Calculated properties

We ran PBE on a HgK2O2(110) slab (I4/mmm, #139) (slab thickness = 8.3 Å) (remark: doubtful: it includes the strain energy of another functional's geometry) and found that its surface energy γ is 0.14 J/m^2. When a Ti2SeS(100) slab (Imm2, #44) (slab thickness = 5.0 Å) is calculated with PBE, the surface energy γ is 1.17 J/m^2. We ran MEAM (force field) on a Fe2Co(010) slab (Cmmm, #65) (slab thickness = 17.6 Å) and found that its surface energy γ is 2.39 J/m^2. When a Ga2CO(11-20) slab (P3m1, #156) (slab thickness = 10.0 Å) is calculated with PBE+D3(BJ) (remark: doubtful: it includes the strain energy of another functional's geometry), the surface energy γ is 1.32 J/m^2.